Computed values

| formula | case | functional | remark | E_seg(6→2), negative = favourable [eV] | energy of the atom in the fourth layer relative to the sixth layer [eV] |
|---|---|---|---|---|---|
| H-terminated GaN(0001̄) | neutral Be atom on Ga's site, 75% H coverage of the top-layer atoms, lateral cell area 1.05 nm² | HSE06-D3(BJ)//r2SCAN+rVV10 | r2SCAN+rVV10 missed its lab check; its electronic state is in doubt; may include the trapping of the dopant's carrier; the polar slab has an unscreened field | -1.46 | -0.62 |